DFT results

According to DFT (PBE), Ga1 In1 Sb2 (P3m1, trigonal) (+2% [1-100] uniaxial strain) has an average volume per atom of 33.6 Å³/atom.